Calculated properties

PBEsol+D3(BJ) predicts that a neutral vacancy on the Cu sublattice (12-fold site) in Cu7Zn2 [P-62m] (27-atom simulation cell) has a N(E) within ~0.4 eV of E_F of 0.292 states/eV per atom.